lithium barium ruthenium fluoride (LiBaRuF$_6$) (space group P2$_1$/c, No. 14) / DFT-HSE06 / calculated band gap: 2.78 eV
MgSn2Sb2 (space group P1) / r2SCAN+rVV10 / calculated band gap: 0.54 eV
ScI$_3$ (scandium iodide) (space group P2$_1$/c, No. 14) / r2SCAN+rVV10 / calculated band gap: 2.29 eV
MnN (manganese mononitride) (space group P6$_3$/mmc, No. 194) / r2SCAN+rVV10 / calculated band gap: 0.00 eV